{"compound": "MnCu₄In intermetallic", "space_group": "F4̄3m, cubic", "system": "+3% uniaxial strain along [110], other dimensions held", "method": "PBEsol+DMFT", "largest long-lived d-shell local moment in the paramagnetic state [Bohr magnetons]": 3.769, "maximum equal-time d-shell moment [Bohr magnetons]": 3.861}
{"compound": "PdNi₂Al intermetallic", "space_group": "P4/mmm, tetragonal", "system": "at 2.5 GPa", "method": "PBEsol+DMFT", "largest long-lived d-shell local moment in the paramagnetic state [Bohr magnetons]": 0.221, "maximum equal-time d-shell moment [Bohr magnetons]": 1.006, "ratio of the quasiparticle effective mass to the band mass": 1.827}
{"compound": "delafossite copper aluminum oxide", "space_group": "R3̄m, rhombohedral", "method": "PBEsol+DMFT", "largest long-lived d-shell local moment in the paramagnetic state [Bohr magnetons]": 0.008, "maximum equal-time d-shell moment [Bohr magnetons]": 0.365}
{"compound": "Mo₂STe₃", "space_group": "P3̄m1, trigonal", "system": "-3% biaxial strain in the (0001) plane, other dimensions held", "method": "PBEsol+DMFT", "largest long-lived d-shell local moment in the paramagnetic state [Bohr magnetons]": 0.000, "maximum equal-time d-shell moment [Bohr magnetons]": 1.764}
{"compound": "Mg₂Mn₂S₃Te", "space_group": "Pm, monoclinic", "method": "PBEsol+DMFT", "largest long-lived d-shell local moment in the paramagnetic state [Bohr magnetons]": 4.753, "maximum equal-time d-shell moment [Bohr magnetons]": 4.778}
{"compound": "NaLa₂RuO₆ (sodium lanthanum ruthenium oxide)", "space_group": "C2/m, monoclinic", "method": "PBEsol+DMFT", "remark": "not the ground state", "largest long-lived d-shell local moment in the paramagnetic state [Bohr magnetons]": 2.348, "maximum equal-time d-shell moment [Bohr magnetons]": 2.663}
{"compound": "CrFe₄Ni intermetallic", "space_group": "F4̄3m, cubic", "method": "PBEsol+DMFT", "largest long-lived d-shell local moment in the paramagnetic state [Bohr magnetons]": 3.751, "maximum equal-time d-shell moment [Bohr magnetons]": 3.967}
{"compound": "niobium monoxide", "space_group": "Pm3̄m, cubic", "system": "+0.5% uniaxial strain along [111]", "method": "PBEsol+DMFT", "largest long-lived d-shell local moment in the paramagnetic state [Bohr magnetons]": 0.095, "maximum equal-time d-shell moment [Bohr magnetons]": 1.582, "ratio of the quasiparticle effective mass to the band mass": 1.133}
{"compound": "FeRuB₂ (iron ruthenium boride)", "space_group": "Imm2, orthorhombic", "method": "PBEsol+DMFT", "largest long-lived d-shell local moment in the paramagnetic state [Bohr magnetons]": 0.293, "maximum equal-time d-shell moment [Bohr magnetons]": 1.725, "ratio of the quasiparticle effective mass to the band mass": 1.392}
{"compound": "Mn₂FeSi₃ (manganese iron silicide)", "space_group": "Cmmm, orthorhombic", "method": "PBEsol+DMFT", "largest long-lived d-shell local moment in the paramagnetic state [Bohr magnetons]": 1.400, "maximum equal-time d-shell moment [Bohr magnetons]": 2.276}
{"compound": "YCoC2", "space_group": "Amm2", "method": "PBEsol+DMFT", "largest long-lived d-shell local moment in the paramagnetic state [Bohr magnetons]": 0.140, "maximum equal-time d-shell moment [Bohr magnetons]": 1.425, "ratio of the quasiparticle effective mass to the band mass": 1.270}
{"compound": "Fe₃Ni intermetallic", "space_group": "P6₃/mmc, hexagonal", "method": "PBEsol+DMFT", "remark": "not the ground state", "largest long-lived d-shell local moment in the paramagnetic state [Bohr magnetons]": 1.803, "maximum equal-time d-shell moment [Bohr magnetons]": 2.406, "ratio of the quasiparticle effective mass to the band mass": 4.115}
{"compound": "Zr6NiIn2", "space_group": "P-62m", "method": "PBEsol+DMFT", "largest long-lived d-shell local moment in the paramagnetic state [Bohr magnetons]": 0.038, "maximum equal-time d-shell moment [Bohr magnetons]": 1.075, "ratio of the quasiparticle effective mass to the band mass": 1.012}
{"compound": "rutile vanadium dioxide", "space_group": "P4₂/mnm, tetragonal", "method": "PBEsol+DMFT", "largest long-lived d-shell local moment in the paramagnetic state [Bohr magnetons]": 0.651, "maximum equal-time d-shell moment [Bohr magnetons]": 1.572, "ratio of the quasiparticle effective mass to the band mass": 2.025}
{"compound": "Ca2CuO3", "space_group": "Immm", "system": "-2% biaxial strain in the (100) plane", "method": "PBEsol+DMFT", "remark": "doubtful: the run may have ended in a false, metastable or unconverged electronic or spin state", "largest long-lived d-shell local moment in the paramagnetic state [Bohr magnetons]": 0.283, "maximum equal-time d-shell moment [Bohr magnetons]": 0.815, "ratio of the quasiparticle effective mass to the band mass": 2.529}
{"compound": "Mn3Co4Sn", "space_group": "I4/mmm", "method": "PBEsol+DMFT", "largest long-lived d-shell local moment in the paramagnetic state [Bohr magnetons]": 3.518, "maximum equal-time d-shell moment [Bohr magnetons]": 3.675}
{"compound": "Ru₂ZrN (ruthenium zirconium nitride)", "space_group": "Cmmm, orthorhombic", "method": "PBEsol+DMFT", "largest long-lived d-shell local moment in the paramagnetic state [Bohr magnetons]": 0.105, "maximum equal-time d-shell moment [Bohr magnetons]": 1.596, "ratio of the quasiparticle effective mass to the band mass": 1.123}
{"compound": "ScZrNiZn", "space_group": "P4mm", "method": "PBEsol+DMFT", "largest long-lived d-shell local moment in the paramagnetic state [Bohr magnetons]": 0.075, "maximum equal-time d-shell moment [Bohr magnetons]": 1.036, "ratio of the quasiparticle effective mass to the band mass": 1.091}
{"compound": "Ta₅Ru intermetallic", "space_group": "C2/m, monoclinic", "system": "-3% uniaxial strain along [010]", "method": "PBEsol+DMFT", "largest long-lived d-shell local moment in the paramagnetic state [Bohr magnetons]": 0.055, "maximum equal-time d-shell moment [Bohr magnetons]": 1.507, "ratio of the quasiparticle effective mass to the band mass": 1.012}
{"compound": "FeNi₄ intermetallic", "space_group": "I4/m, tetragonal", "method": "PBEsol+DMFT", "largest long-lived d-shell local moment in the paramagnetic state [Bohr magnetons]": 2.389, "maximum equal-time d-shell moment [Bohr magnetons]": 2.665}
{"compound": "Ta₃Ru intermetallic", "space_group": "Pm3̄n, cubic", "method": "PBEsol+DMFT", "largest long-lived d-shell local moment in the paramagnetic state [Bohr magnetons]": 0.043, "maximum equal-time d-shell moment [Bohr magnetons]": 1.549, "ratio of the quasiparticle effective mass to the band mass": 1.029}
{"compound": "MnHgS2", "space_group": "P3m1", "method": "PBEsol+DMFT", "largest long-lived d-shell local moment in the paramagnetic state [Bohr magnetons]": 4.574, "maximum equal-time d-shell moment [Bohr magnetons]": 4.613}
{"compound": "Mg₄Co intermetallic", "space_group": "I4/m, tetragonal", "method": "PBEsol+DMFT", "largest long-lived d-shell local moment in the paramagnetic state [Bohr magnetons]": 0.259, "maximum equal-time d-shell moment [Bohr magnetons]": 1.286, "ratio of the quasiparticle effective mass to the band mass": 1.404}
{"compound": "Z-phase NbCrN", "system": "+4.5% shear strain between [100] and [001]", "method": "PBEsol+DMFT", "largest long-lived d-shell local moment in the paramagnetic state [Bohr magnetons]": 0.092, "maximum equal-time d-shell moment [Bohr magnetons]": 1.917, "ratio of the quasiparticle effective mass to the band mass": 1.225}